| crystal | system | theory | remark | electric quadrupole coupling constant C_Q of the O-17 nucleus [MHz] |
|---|---|---|---|---|
| melt-quenched amorphous InGaZnO4 (quench rate 3 K/ps) | O atom (bonded to 2 In, 1 Ga and 1 Zn; 3.57 Å from the defect) at interstitial H (charge -1; as a hydroxyl; nearest metals Ga at 2.6 Å, Ga at 2.6 Å, Zn at 3.1 Å, Zn at 3.1 Å and Zn at 3.2 Å) | HSE06 on r²SCAN geometries | such values missed their lab check; a learned potential made the glass; metals trap two of the electrons, and in HSE06 such forms are almost never as stable as charge +1; includes a lasting rearrangement of the glass | 2.55 |